r2SCAN+SOC run on Pt5Ge (No. 2) finished: DOS near E_F (about ±0.4 eV) = 0.773 states/eV per atom
GGA-PBEsol run on ordered HfZrGe0.5Si0.5 (No. 5) finished: DOS near E_F (about ±0.4 eV) = 0.535 states/eV per atom, ω_max(Γ) of the simulation cell = 334.2 1/cm, alloy formation enthalpy from the I422 parent compounds Hf4GeSi and Zr4GeSi = 2.082 meV per atom